{"formula": "tetragonal PdNi", "sg": "I4₁/amd", "xc": "PBE", "ρ [g/cm3]": 10.32, "decomposition energy (negative if stable) [meV per atom]": 40, "cohesion energy [eV per atom]": 4.19, "electronic density of states at the Fermi level N(E_F) [per eV per atom]": 1.71}
{"formula": "hexagonal Pb₂TlRh₃", "sg": "P6/mmm", "xc": "r2SCAN", "volume per atom [Å³ per atom]": 20.9}
{"formula": "trigonal Be₂MgN₂", "sg": "P3̄m1", "xc": "PBE", "computed minimum vertical gap between the valence and conduction bands [eV]": 4.87}
{"formula": "tetragonal Al₈LaLi₄", "sg": "I4/mmm", "xc": "PBE", "ρ [g/cm3]": 2.81, "cohesion energy [eV per atom]": 3.16, "electronic density of states at the Fermi level N(E_F) [per eV per atom]": 0.32}
{"formula": "Ba2SnAs2Se6", "sg": "P-3", "xc": "r2SCAN", "magnetic moment per atom [Bohr magnetons per atom]": 0.00}
{"formula": "orthorhombic SrB₂O₃F₂", "sg": "Pmn2₁", "xc": "HSE06", "computed energy band gap [eV]": 7.08}
{"formula": "SrAs2O6", "sg": "P63/mcm", "xc": "r2SCAN", "magnetic moment per atom [Bohr magnetons per atom]": 0.00}
{"formula": "hexagonal Cu₃Rh₂Sr", "sg": "P6/mmm", "xc": "r2SCAN", "ρ [g/cm3]": 8.28, "decomposition energy (negative if stable) [meV per atom]": 82, "cohesion energy [eV per atom]": 4.12, "electronic density of states at the Fermi level N(E_F) [per eV per atom]": 0.65}
{"formula": "scheelite WCaO₄", "experimental value": "density 6.01 g/cm³ (scheelite)", "xc": "r2SCAN", "ρ [g/cm3]": 6.14, "decomposition energy (negative if stable) [meV per atom]": -135, "cohesion energy [eV per atom]": 6.44}
{"formula": "triclinic RuAc₆I₁₀", "sg": "P1̄", "xc": "r2SCAN+rVV10", "magnetic moment per atom [Bohr magnetons per atom]": 0.00}
{"formula": "AcSeBr", "sg": "P21/c", "xc": "r2SCAN+rVV10", "heat of formation [eV per atom]": -2.36}
{"formula": "trigonal PtIrLa₂As₂", "sg": "P3̄m1", "xc": "r2SCAN", "ρ [g/cm3]": 10.07, "decomposition energy (negative if stable) [meV per atom]": 49, "cohesion energy [eV per atom]": 5.70, "electronic density of states at the Fermi level N(E_F) [per eV per atom]": 0.66}